{"compound": "Al2Hf6PN", "space_group": "C2/m, no. 12", "method": "PET-OMat-S (machine-learned potential)", "energy of formation [eV per atom]": -0.8}
{"compound": "AgNa2PS4", "space_group": "I-4, no. 82", "method": "r2SCAN meta-GGA", "energy of formation [eV per atom]": -0.8}
{"compound": "Al4RhCo3", "space_group": "Im-3m, no. 229", "method": "DFT (PBEsol)", "energy of formation [eV per atom]": -0.7}
{"compound": "C12Cl8N4S2", "space_group": "C2/m, no. 12", "method": "r2SCAN+D4", "energy of formation [eV per atom]": 0.2}